First-principles data

formula  space group  system  functional  remark  result
tetragonal Ba₄SbBiO(100) surface  I4mm, no. 107  t_film = 13.0 Å  MS1  doubtful: it includes the strain energy of another functional's geometry  surface energy 0.57 J/m2
tetragonal CrTiZrN₃  I4mm, no. 107  -  r2SCAN+rVV10  -  density of states within about 0.4 eV of the Fermi level 0.359 states/eV per atom; spin polarisation near the Fermi level -2.86 %; largest spin moment on one atom 2.575 μB
cubic CrMnCoSi  F4̄3m, no. 216  neutral Cr_Co defect, 32-atom supercell  r2SCAN meta-GGA  doubtful: the run may have ended in a false, metastable or unconverged electronic or spin state  largest spin moment on one atom 3.436 μB
Li2Sn3PbCl10  P1  -  DFT (PBEsol)  -  volume 27.1 Å³/atom
hexagonal CaNi₃Si₂  P6/mmm, no. 191  -  DFT-LDA  -  density of states within about 0.4 eV of the Fermi level 0.559 states/eV per atom
tetragonal TiRuRhZn(110) surface  P4mm, no. 99  t_film = 8.6 Å  r2SCAN meta-GGA  -  mean distance to the nearest neighbour 2.545 Å; distance between the film's outermost nuclei 6.670 Å; shortest distance between two atoms 2.504 Å
tetragonal LaSbO₄  I4₁/a, no. 88  -  HSE06 hybrid DFT  -  density 6.284 g/cm³; mean distance to the nearest neighbour 1.990 Å; lattice constant a 5.416 Å; lattice constant c 11.70 Å; mean distance from Sb to its 4 nearest neighbours 1.891 Å
tetragonal Mg₂YSi₂  P4/mmm, no. 123  neutral Si_Mg defect (site 2 of 2), 30-atom supercell  LAK  -  density of states within about 0.4 eV of the Fermi level 0.337 states/eV per atom
tetragonal UNCl(100) surface  P4/nmm, no. 129  t_film = 3.8 Å  PBEsol+SOC  doubtful  work function 3.73 eV
rhombohedral Hf₃N₂  R3̄c, no. 167  -  SevenNet-l3i5 (machine-learned potential)  -  formation energy -1.45 eV/atom
trigonal PtAuGa₂  P3̄m1, no. 164  neutral V_Pt defect, 36-atom supercell  HSE06 hybrid DFT  -  density of states within about 0.4 eV of the Fermi level 0.320 states/eV per atom
Pt2Si  P31m  Rh substituting for Pt (11-fold site), 1 in 18  r2SCAN meta-GGA  -  density of states within about 0.4 eV of the Fermi level 0.233 states/eV per atom
cubic Ta₂NbRu(110) surface  Fm3̄m, no. 225  t_film = 6.8 Å  r2SCAN+SOC  -  density of states within about 0.2 eV of the Fermi level 0.976 states/eV per atom
monoclinic AuAgF₅  C2/c, no. 15  Cd_Ag defect, 1/4 substitution  rev-vdW-DF2  -  substitution energy -2.99 eV
cubic VF₃  Pm3̄m, no. 221  neutral Fᵢ defect, 32-atom cell, F-rich growth conditions  DFT (PBEsol)  -  formation energy -0.40 eV
trigonal Zr₂N₂Te  P3̄m1, no. 164  Hf_Zr defect, 1/12 substitution  PET-OMAD-S (machine-learned potential)  -  substitution energy 0.00 eV
tetragonal TiRh₄Zn₂Ga  P4/mmm, no. 123  -  HSE06 hybrid DFT  -  density of states within about 0.4 eV of the Fermi level 0.187 states/eV per atom
Cr2Hf2C3  C2/m  (001) surface, 14.5 Å film  PBEsol+DMFT  -  largest lasting moment of a d shell in the paramagnet 1.213 μB; largest instantaneous moment of a d shell 2.213 μB
LuSn₂  -  (001)-oriented slab, ca. 8 Å thick  DFT (PBEsol)  -  work function 4.00 eV
rhombohedral La₃BiO₆  R3̄, no. 148  P_O defect (site 2 of 2), 1/24 substitution  r2SCAN meta-GGA  -  substitution energy 4.94 eV
triclinic K₄In₄AsP₃  P1, no. 1  -  DFT-LDA  doubtful: it includes the strain energy of another functional's geometry  formation energy -0.45 eV/atom
BaAg5Ga2  Immm  -  DFT (PBEsol)  -  lowest optical phonon at the zone centre (negative if imaginary) 30.71 cm⁻¹
hexagonal Ba₂SrCl₆  P6̄2m, no. 189  -  BLYP+D3  -  calculated widest gap near the Fermi level 4.647 eV; calculated gap between filled and empty levels 4.647 eV
Ge₆SnSe₈  -  neutral Sn_Se defect (next to 2 Ge and 1 Sn) in a sheet, 30-atom supercell  HISS  -  ionization potential 5.34 eV
β-HfMo₂O₈  -  Ta_Hf defect, 1/4 substitution  DFT (PBEsol)  doubtful: the moment doesn't fit the electron count, so bands are partly filled on this k-mesh  calculated widest gap near the Fermi level 2.722 eV; calculated gap between filled and empty levels 0.000 eV
monoclinic NbW₃S₆Te₂  Cm, no. 8  neutral V_S defect (site 2 of 6), 24 atoms per supercell, pure elements as reference  DFT-LDA  doubtful: it includes the strain energy of another functional's geometry  formation energy 3.91 eV
tetragonal Ba₂Au  I4/mcm, no. 140  neutral V_Au defect, 24-atom supercell  r2SCAN+SOC  -  density of states within about 0.4 eV of the Fermi level 0.962 states/eV per atom
Fe15Pd  Pm-3m  neutral Fe vacancy (site 4 of 4), 32-atom cell, Fe-rich  DFT (PBEsol)  -  formation energy 2.18 eV
WP2  Cmc21  (100) surface, 9.5 Å film  GAM  -  density of states within about 0.2 eV of the Fermi level 0.603 states/eV per atom
MgTaRuIr  F-43m  (110) surface, 19.8 Å film  DFT (PBEsol)  -  surface energy 2.66 J/m2
In4Bi  C2/m  (001) surface, 16.5 Å film  HSE12s  -  calculated band gap 0.00 eV
orthorhombic Ag₂Cu₃Al₈(110) surface  Cmmm, no. 65  t_film = 13.7 Å  r2SCAN meta-GGA  -  surface energy 1.13 J/m2